Computed values

Crystal & Space group & Functional & Remark & Magnetic moment [μ_B/atom] \\
\hline
FeCo$_2$P$_3$ & Pnma & DFT-r2SCAN & - & 0.00 \\
Ni$_2$GeMoRe$_2$O$_{14}$ & P$\bar{3}$1c & r²SCAN+U+rVV10 & - & 0.00 \\
Ga$_{16}$Al$_{15}$Si$_2$As$_{31}$ & R3m & r²SCANh & - & 0.00 \\
Ba$_2$PdGeSi$_2$ & Pmm2 & r²SCAN+rVV10 & - & 0.00 \\
Ni3Rh3Ge2As2 & Amm2 & DFT-r2SCAN & - & 0.00 \\
Sm$_3$Pd$_3$Ga$_8$ & Immm & DFT-r2SCAN & 4f moments left out & 0.00 \\
Li$_2$NbO$_3$ & Immm & r²SCAN+rVV10 & - & 0.00 \\
Si$_{12}$C$_{11}$ & C222 & DFT-r2SCAN & - & 0.00 \\